Computed values

HfCl4 adsorbed on bare Cu(110), coverage 0.93 per nm², intact | r2SCAN+rVV10 | d_min(Hf_ads-Cu_surf) 2.72 Å | d_min(Cl_ads-Cu_surf) 2.33 Å | maximum adsorption-induced Hf–Cl bond length change 0.171 Å